The (001) surface of Pd2US4 [I4_1/a] (outermost layer half a plane of Pd, subsurface 2 S) was studied in r²SCAN, where its γ$_{surf}$ equals 1.09 J/m2.
The (170) surface of ZrS3 [Cmcm] (ending in S over S, Zr, S, S, S, S, Zr, S and Zr) was studied in r2SCAN+rVV10, where its γ$_{surf}$ equals 0.32 J/m2.
Within r²SCAN, the (001) face of Tb-Ni-Zn compound Tb$_2$Ni$_2$Zn [Immm] (outermost layer Tb, subsurface Ni$_2$Zn) is found to have a γ$_{surf}$ of 1.26 J/m2.
The (100) face of barium niobium oxide Ba$_4$Nb$_{14}$O$_{23}$ [Cmmm] (outermost layer Ba$_2$Nb$_3$O$_8$, subsurface Nb$_8$O$_7$) was studied in r²SCAN, where its γ$_{surf}$ equals 0.94 J/m2.
Within r²SCAN, the (101) face of sodium gadolinium oxide NaGdO$_2$ [I4$_1$/amd] (outermost layer Na, subsurface O) is found to have a γ$_{surf}$ of 0.81 J/m2.
Within r2SCAN+U, the 4H-MnO$_3$Sr (10$\bar{1}$2) surface (outermost layer half a layer of O, subsurface Mn) is found to have a γ$_{surf}$ of 1.32 J/m2.
The (0001) face of Zr-Al-Pb compound Zr$_5$AlPb$_3$ [P6$_3$/mcm] (outermost layer half a layer of Zr$_2$Al, subsurface Zr$_3$Pb$_3$) was studied in r²SCAN, where its γ$_{surf}$ equals 1.54 J/m2.
The (010) surface of TaNiB [Cmcm] (ending in Ni over Ta) was studied in r²SCAN, where its γ$_{surf}$ equals 3.04 J/m2.